DFT results

formula  space group  case  theory  volume [Å³/atom]
ordered Sc$_{4}$Al$_{0.5}$In$_{0.5}$BiN$_{2}$  Imm2  +3% isotropic strain within the (001) plane  r2SCAN  18